formula & system & method & remark & result \\
\hline
hydrogen-terminated silicon (100)-(2×1) with one hydrogen atom at each end of every dimer & band of the symmetric Si-C stretch of CH3 bonded to Si (one mode per cell) at the reacting site after the step Si-H* + SiMe3(NMe2) → Si-SiMe3* + HNMe2, 1.2 nm² per periodic cell & rev-vdW-DF2 & the product may have lower forms & mean internuclear distance r of the bonds taking part in the stretch 1.886 Å \\
clean (0001) surface of ruthenium & reaction Hf(NMe2)4 → C8H23HfN4* + H* (by C-H scission; Hf(NMe2)4 = tetrakis(dimethylamido)hafnium) at a full inhibitor layer of methoxytrimethylsilane (bound by SiMe3(OMe) → SiC4H11O* + ½ H2; 2.5 per nm²), in-plane cell area 1.57 nm² & optB88-vdW//r²SCAN+rVV10 & not checked against measurements & apparent barrier (transition state vs. separated reactants) 0.13 eV; activation barrier relative to the adsorbed state 1.02 eV; TS energy on the inhibited surface relative to that on the uninhibited surface, each at its best site 2.86 eV; ΔEr for forming the adsorbed products from the non-interacting reactants -0.28 eV \\